We ran r²SCAN on an O atom (bonded to 1 In and 2 Ga; 3.41 Å from the defect) at an O vacancy (charge +2; the missing O was bonded to 2 Ga and 1 Zn; nearest metals Ga at 2.3 Å, Zn at 2.6 Å, Ga at 3.0 Å, Ga at 3.4 Å and Zn at 3.4 Å) in amorphous InGaZnO4 (remark: such values missed their lab check; a learned potential made the glass) and found that its ¹⁷O C_Q is 3.83 MHz and its asymmetry parameter η of the electric field gradient tensor is 0.84.